First-principles data

Formula & Symmetry & Case & Method & Remark & Result \\
\hline
SnGeSeTe & Pmn21 & +1.5% uniaxial strain along [100] & rev-vdW-DF2 & doubtful & m_e* 0.22 m0 \\
monoclinic In₂GeSiO₇ & Cm & ε_biax = +1.6% in the (100) plane & HSE06@PBE & - & calculated band gap 4.2 eV \\